Computed values

Calculations on a neutral Si self-interstitial in V2LaSi2C (#123) (24-atom cell) with PBEsol yield a largest displacement of a host atom of 0.502 Å.

With r²SCAN, we obtain for a neutral O interstitial in rock-salt TaC (Fm-3m) (32-atom cell) a largest displacement of a host atom of 0.369 Å.